[PBEsol] Ce-doped t-HfO₂ (P42/nmc, 6.25% Ce on cation sites), polar-phase (001) in-plane lattice, ε∥ = -2%, this phase in its lowest-energy epitaxial orientation, single quasirandom Hf₃₀Ce₂O₆₄ supercell (remark: not checked against measurements): pseudocubic lattice parameter, shortest axis = 4.944 Å, intermediate pseudocubic lattice parameter = 5.142 Å, longest pseudocubic lattice parameter = 5.199 Å
[optB88-vdW//r²SCAN+rVV10] amorphous Al2O3 with 7.2 OH per nm², reaction OH* + benzotriazole → C6H4N3* + H2O, 1.11 nm² cell (remark: not checked against measurements; one patch of a glass that a learned potential made; other bonds change too; the slab has a lower form): reaction energy with the products still adsorbed, referenced to the separated reactants = -0.97 eV, ΔEr for non-interacting reactants going to non-interacting products = -0.15 eV, by-product desorption energy = 0.83 eV